Computed values

Task: estimate the DD-PBE0 on HSE06 geometries result for N on O's site next to P on Si's site in α-quartz SiO2 (P3221) (charge -1, spin 1/2, about C1 symmetry, nucleus: P with 1 N at 1.56 Å and 3 O at 1.65 to 1.79 Å, part of the defect and with the most spin) (remark: this charge is never the stable one; the isotropic part lacks core polarization).
Answer: isotropic ³¹P hyperfine coupling a 2919 MHz and axial ³¹P hyperfine coupling b (A∥ = a + 2b) 147 MHz

Q: What does HSE06 give for interstitial P in zinc-blende InP (charge +2, spin 1/2, about C3v symmetry, nucleus: P with 4 In at 2.50 to 2.57 Å, 4.93 Å from the atom with the most spin, mean of 3 alike) (remark: this charge is never the stable one; the isotropic part lacks core polarization)?
A: The isotropic ³¹P hyperfine coupling a is 20.1 MHz and the axial ³¹P hyperfine coupling b (A∥ = a + 2b) is 3.74 MHz.

Task: estimate the r2SCAN on HSE06 geometries result for interstitial Ga in zinc-blende GaP (charge +2, spin 1/2, about Td symmetry, nucleus: P with 4 Ga at 2.35 to 2.36 Å, 9.74 Å from the atom with the most spin, mean of 12 alike) (remark: the isotropic part lacks core polarization).
Answer: isotropic ³¹P hyperfine coupling a 6.55 MHz and axial ³¹P hyperfine coupling b (A∥ = a + 2b) 0.94 MHz